CrRuIr2 (space group P4/mmm), on the lattice of NbRuIr2
functional: HSE06 hybrid DFT
remark: doubtful
magnetic moment per atom: 0.14 μ_B/atom